aqueous-phase [PtCl2(OH)3(H2O)]− (octahedrally coordinated, singlet spin state) was studied in B3LYP-D4/C-PCM with 12 explicit outer waters, where its average platinum–chlorine bond length equals 2.365 angstrom, its average Pt–O(hydroxide) bond length equals 2.007 angstrom, its mean platinum–oxygen distance for inner-sphere water ligands equals 2.069 angstrom, its number of hydrogen bonds donated to outer-sphere water molecules equals 4 and its H-bond count with outer waters (solute as acceptor) equals 7.